Calculated properties

1. Cu₃Sn₂Sb (space group P6₃/mmc, hexagonal), (101̄0) surface plane: r²SCAN γ_surf 0.7 J m-2
2. CaZnGaSi₅As₂ (space group P3̄m1, trigonal): r²SCAN density 3.69 g/cc, decomposition energy (negative if stable) 24 meV per atom, crystal binding energy relative to isolated atoms 3.92 eV per atom
3. Ca₂YN₂ (space group R3̄m, rhombohedral): r²SCAN average volume per atom 20 Å3/atom
4. SbTeI (space group Pnma, orthorhombic), carriers: electrons: HSE min[E_CB2(k) − E_CB1(k)] for k near the CBM (HSE06, up to 5 eV) 0.00 eV, limited electron density-of-states effective mass (HSE06) 0.70 m_0
5. Bi₂SeS₂ (space group R3m, rhombohedral): r2SCAN+rVV10 largest principal value of the r2SCAN BTE lattice thermal conductivity tensor at 300 K 2.88 W/m·K
6. RbIrNbO₆ (space group Cm, monoclinic): r²SCAN ΔHf -1.8 eV per atom
7. BiPtSbO₆ (space group P312, trigonal): r2SCAN+rVV10 bulk elastic modulus 158 GPa
8. LaPaO4 (space group R-3m): r²SCAN ε∞ (r2SCAN) 5.02
9. PbTbF₅ (space group P3m1, trigonal): HSE (remark: 4f levels left out) calculated smallest direct band-gap energy Eg,dir 6.29 eV
10. KMnTe₃ (space group P1̄, triclinic): r2SCAN+rVV10 density 5.07 g/cc, decomposition energy (negative if stable) 147 meV per atom, crystal binding energy relative to isolated atoms 2.91 eV per atom, total density of states (TDOS) at EF 0.34 per eV per atom
11. TlHoSe₂ (space group R3̄m, rhombohedral): PBEsol, with HSE06's band energies μe ∥ c in a uniaxial crystal 18 cm² V⁻¹ s⁻¹, CB valley factor 5.8
12. Dy₂FeB₆ (space group Pmma, orthorhombic), double counting: fixed, bands: r2scan, kelvin: 600, wavelength: 5000: r2SCAN+DMFT at 600 K with a fixed double counting (remark: 4f levels left out) calculated paramagnetic-state gap in the dynamical mean-field theory calculation of optical properties 0.0 eV, DMFT-calculated reflectivity R at λ = 5000 nm 64 %, absorption coefficient at a wavelength of 5000 nm from dynamical mean-field theory 10.7 per μm, DMFT optical conductivity integrated up to 0.5 eV, normalized to the band-structure value 112 %, α_sol (flat surface, DMFT) 52 %, daylight transmittance of a 10 nm film of the metal from dynamical mean-field theory 25 %
13. Ti₂O₃ (space group Pbca, orthorhombic): r2SCAN+U with independent particles and r2SCAN+U's gap difference in optical absorption threshold between polarizations 0.04 eV, independent-particle electronic dielectric constant 6.67, α at λ = 589 nm 16.44 per μm, theoretical maximum solar cell efficiency for a film 30 nm thick 15.3 % [experimental value: Ti2O3 (R-3c): electronic permittivity 31.2 (in the basal plane, IR reflectance oscillator fit)]
14. calcite-type FeBO3 (space group R-3c), temperature: 300: HSE fractional four-phonon scattering rate Γ4/Γ_tot of heat-carrying phonons at 300 K from the HSE06 Boltzmann transport equation (BTE) 3.9 %, mean free path above which phonons carry half of the heat at 300 K (Boltzmann transport, HSE06) 30.2 nm
15. Tl₂BaO₄ (space group I4/m, tetragonal): r2SCANh ΔHf -1.3 eV per atom
16. Sn₃GeTe₄ (space group R3m, rhombohedral): r²SCAN average volume per atom 32 Å3/atom